At the r²SCAN level, tetragonal ZrAu₂ (110) [I4/mmm, tetragonal] (slab thickness = 7.5 Å) shows an electron work function of 4.4 eV.

At the GGA-PBEsol level, a (100)-oriented slab of CuFeSb (thickness of about 8 Å, with substitution of the outermost Cu by Mn) shows an electron work function of 4.2 eV.

At the GGA-PBEsol level, orthorhombic Y₂NiGe₆ (010) [Amm2, orthorhombic] (slab thickness = 5.9 Å) shows an electron work function of 4.2 eV.

According to GGA-PBEsol, tetragonal WPt₄ (110) [I4/m, tetragonal] (slab thickness = 13.2 Å) has an electron work function of 5.1 eV.

At the r²SCAN level, orthorhombic TiRh₅ (100) [Cmmm, orthorhombic] (slab thickness = 7.6 Å) shows an electron work function of 4.7 eV.

According to LDA, the neutral V_Sn defect in a sheet of MnSnS₄ (36 atoms/cell) has an electron work function of 6.0 eV.

According to mBEEF, a (10-10)-oriented slab of ScZr₈ (thickness ≈ 7 Å, indexed as {11-20} in the underlying hexagonal cell, Ta substituted for the outermost Zr) has an electron work function of 4.6 eV.

At the GGA-PBEsol level, the (110) surface of CrIr2Zn [P4/mmm] (5.8 Å film) (remark: doubtful) shows an electron work function of 5.0 eV.

According to vdW-DF3-opt2, the (010) surface of LaYFe2CGe2 [Cm] (4.0 Å film) has an electron work function of 3.9 eV.

At the HISS level, the (100) surface of Ba3MgGe2 [Ibam] (11.5 Å film) shows an electron work function of 2.7 eV.

At the LDA level, tetragonal Zr₂Pt₂GaBi (110) [I-42d, tetragonal] (slab thickness = 11.2 Å) shows an electron work function of 4.2 eV.

According to GGA-PBEsol, rhombohedral TiV₂C₂ (11-20) [R-3m, rhombohedral] (slab thickness = 5.9 Å) has an electron work function of 3.7 eV.

At the HISS level, monoclinic TiCoNi₂Si₂ (100) [P2₁/m, monoclinic] (slab thickness = 11.4 Å) shows an electron work function of 4.8 eV.

According to r²SCAN+D3(BJ)-ATM, tetragonal MgHf₄N₅ (001) [I4/m, tetragonal] (slab thickness = 8.9 Å) has an electron work function of 1.7 eV.

According to HSE, tetragonal Pt₂Pd (110) [I4/mmm, tetragonal] (slab thickness = 3.9 Å) has an electron work function of 5.6 eV.

According to HISS, orthorhombic TiMo (100) [Pmmn, orthorhombic] (slab thickness = 8.9 Å) has an electron work function of 4.6 eV.

According to GGA-PBEsol, the (11-20) surface of Zr2Ni3Sn2 [R3m] (10.9 Å film) has an electron work function of 4.1 eV.

According to r²SCAN, the (10-10) surface of HfZr2Co3 [P-3m1] (7.7 Å film) (remark: doubtful) has an electron work function of 3.6 eV.

According to HSE, the (110) surface of Sr3In4Ge2 [C2/m] (8.6 Å film) has an electron work function of 3.5 eV.

At the HSE level, hexagonal CaVB₄ (11-20) [P6/mmm, hexagonal] (slab thickness = 6.1 Å) shows an electron work function of 3.6 eV.

According to WC, orthorhombic CuGe₂As₃ (010) [Imm2, orthorhombic] (slab thickness = 17.7 Å) has an electron work function of 4.6 eV.

At the HSE level, hexagonal Zr₃Rh₂PdAl₃ (10-10) [P-62m, hexagonal] (slab thickness = 6.2 Å) shows an electron work function of 3.6 eV.

At the AM05 level, triclinic LaNiCu₂ (001) [P-1, triclinic] (slab thickness = 18.0 Å) shows an electron work function of 3.4 eV.

According to r²SCAN+SOC, the (100) surface of Mg5HfAu6 [C2/m] (20.9 Å film) has an electron work function of 4.1 eV.